{"compound": "gaseous TaFCl2", "system": "name: dichlorofluorotantalum", "method": "ωB97X-D3(BJ)", "remark": "a ground state's spin is unsure", "R_Ta–F [angstrom]": 1.842, "Ta(center)–Cl(ligand) distance [angstrom]": 2.258, "θ_Cl-Ta-Cl [degrees]": 120, "Cl–Ta–F angle [degrees]": 120}
{"compound": "an intermediate of the gas-phase ligand exchange TaF5 + BH3 → TaHF4 + BH2F", "system": "singlet, with both the old and the new bonds", "method": "ωB97X-D3(BJ)", "r(Ta–F) of the scissile bond [angstrom]": 2.05, "bond order (Mayer) of the Ta–F bond broken on going from reactants to products": 0.52, "r(B–H) of the scissile bond [angstrom]": 1.31, "bond order (Mayer) of the B–H bond broken on going from reactants to products": 0.56, "r(Ta–H) for the bond made in the reaction [angstrom]": 1.97, "Mayer bond index of the Ta-H bond that the reaction creates": 0.40}
{"compound": "gaseous TaF5⁻", "system": "doublet, anion of: tantalum pentafluoride", "method": "ωB97X-D3(BJ)", "Ta(center)–F(ligand) distance [angstrom]": 1.944, "F-Ta-F bond angle (min.) [degrees]": 83, "widest angle at tantalum between two Ta–F bonds [degrees]": 157}
{"compound": "gaseous TaFCl⁻", "system": "triplet, anion of: chlorofluorotantalum", "method": "ωB97X-D3(BJ)", "remark": "a ground state's spin is unsure", "R_Ta–F [angstrom]": 1.909, "R_Ta–Cl [angstrom]": 2.371, "Cl–Ta–F angle [degrees]": 180}
{"compound": "product adduct in the gas-phase ligand-exchange reaction of TaF5 with AlI3 to give TaF4I and AlFI2", "system": "calculated as a singlet", "method": "ωB97X-D3(BJ)", "r(Ta–F) of the scissile bond [angstrom]": 2.14, "bond order (Mayer) of the Ta–F bond broken on going from reactants to products": 0.41, "r(Al–I) of the scissile bond [angstrom]": 5.15, "bond order (Mayer) of the Al–I bond broken on going from reactants to products": 0.00, "r(Ta–I) for the bond made in the reaction [angstrom]": 2.59, "Mayer bond index of the Ta-I bond that the reaction creates": 1.31}
{"compound": "gaseous TaF2(OH)", "system": "name: difluoro(hydroxo)tantalum", "method": "ωB97X-D3(BJ)", "Ta(center)–F(ligand) distance [angstrom]": 1.855, "R_Ta–O [angstrom]": 1.840, "θ_F-Ta-F [degrees]": 120, "F–Ta–O angle [degrees]": 120}
{"compound": "product adduct in the gas-phase ligand-exchange reaction of TaF5 with SiH2Cl2 to give TaClF4 and SiH2ClF", "system": "calculated as a singlet", "method": "ωB97X-D3(BJ)", "r(Ta–F) of the scissile bond [angstrom]": 2.29, "bond order (Mayer) of the Ta–F bond broken on going from reactants to products": 0.22, "r(Si–Cl) of the scissile bond [angstrom]": 3.21, "bond order (Mayer) of the Si–Cl bond broken on going from reactants to products": 0.06, "r(Ta–Cl) for the bond made in the reaction [angstrom]": 2.35, "Mayer bond index of the Ta-Cl bond that the reaction creates": 1.01}
{"compound": "gas-phase TaF5 + SiH3 → TaF4 + SiH3F abstraction transition state", "system": "S = 1/2 pathway", "method": "ωB97X-D3(BJ)", "interatomic distance R(Ta-F) of the cleaving bond [angstrom]": 2.01, "Mayer bond index of the breaking Ta···F bond": 0.63, "length of the forming Si–F bond [angstrom]": 2.15, "Mayer bond order (MBO) of the Si–F bond being formed": 0.31}
{"compound": "gas-phase ligand-exchange TS for TaF5 + SiH2I2 → TaF4I + SiH2FI", "system": "singlet pathway", "method": "ωB97X-D3(BJ)", "interatomic distance R(Ta-F) of the cleaving bond [angstrom]": 2.11, "Mayer bond index of the breaking Ta···F bond": 0.42, "interatomic distance R(Si-I) of the cleaving bond [angstrom]": 2.76, "Mayer bond index of the breaking Si···I bond": 0.60, "length of the forming Ta–I bond [angstrom]": 2.80, "Mayer bond order (MBO) of the Ta–I bond being formed": 0.68}
{"compound": "gas-phase formation of TaHF4 and SiH3SiH2F from TaF5 and Si2H6 via ligand exchange", "method": "ωB97X-D3(BJ)", "bond length r(Ta–F) (reactant 1, reacting bond) [angstrom]": 1.85, "Mayer bond index for the Ta-F bond that reacts in the first reactant": 1.07, "q_Hirshfeld(Ta) in the first reactant [e]": 1.04, "d(Si–H) of the reacting bond in the second reactant [angstrom]": 1.49, "second-reactant Mayer bond order for the Si–H bond that undergoes reaction": 0.95, "Hirshfeld stockholder charge on the Si atom where the second reactant reacts [e]": 0.2}
{"compound": "the gas-phase protolysis TaF5 + HN(CH3)2 → Ta(N(CH3)2)F4 + HF", "method": "ωB97X-D3(BJ)", "bond length r(Ta–F) (reactant 1, reacting bond) [angstrom]": 1.85, "Mayer bond index for the Ta-F bond that reacts in the first reactant": 1.07, "q_Hirshfeld(Ta) in the first reactant [e]": 1.04, "d(H–N) of the reacting bond in the second reactant [angstrom]": 1.01, "second-reactant Mayer bond order for the H–N bond that undergoes reaction": 0.98}
{"compound": "the gas-phase protolysis TaF5 + CH3CH(CH3)OH → Ta(CH3CH(CH3)O)F4 + HF", "method": "ωB97X-D3(BJ)", "bond length r(Ta–F) (reactant 1, reacting bond) [angstrom]": 1.85, "Mayer bond index for the Ta-F bond that reacts in the first reactant": 1.07, "q_Hirshfeld(Ta) in the first reactant [e]": 1.04, "d(H–O) of the reacting bond in the second reactant [angstrom]": 0.96, "second-reactant Mayer bond order for the H–O bond that undergoes reaction": 0.98}